1. Cu in Fm-3m, no. 225, Al_Cu + C_i defect complex, separated by 1.98 Å, 4 host atoms adjacent to both, 5 Cu around C, 108-site supercell: r²SCAN relaxation volume change ΔV<sub>rel</sub> on pairing 0.0 Å³, largest shift in position of any host atom 0.14 Å, Bader charge on Al 1.92 e, nearest Al–Cu separation 2.46 Å, off-center displacement of Al 0.16 Å, Bader charge on C -1.37 e